Y3Te2S2 (#12) | r2SCAN+rVV10 | real part of the dielectric constant at a wavelength of 633 nm 5.9 | ε_2 at 633 nm 1.1
TaNbGe2As2 (P4mm) | r2SCAN | real part of the dielectric constant at a wavelength of 633 nm 20 | ε_2 at 633 nm 16
Ti11Sb5 (#97) | r2SCAN | real part of the dielectric constant at a wavelength of 633 nm -1.7 | ε_2 at 633 nm 18
CaLaZn2 (#225) | r2SCAN | real part of the dielectric constant at a wavelength of 633 nm -3.9 | ε_2 at 633 nm 21